Calculated properties

* amorphous HfO2 with 6.7 F per nm², surface Hf atom (bonded to 3 O and 3 F, and to O of the adsorbate; 2.7 Å below the adsorbate-free surface's top heavy atom) beside intact adsorbed MoO2Cl2, coverage 0.84 per nm²: r²SCAN ΔSCF on r²SCAN+rVV10 geometries (remark: its lab check passed, but had no case like this; one small patch, and a learned potential made the glass; the surface is metastable, as it has a lower form; at best metastable, as a reacted form is lower; less sure for a transition metal in a compound) core-level Hf 4f7/2 binding-energy shift (relative to the substrate's own line) 0.72 eV, initial-state part of the Hf 4f7/2 shift (relative to the substrate's own line) 0.56 eV, final-state (screening) part of the Hf 4f7/2 shift (relative to the substrate's own line) 0.16 eV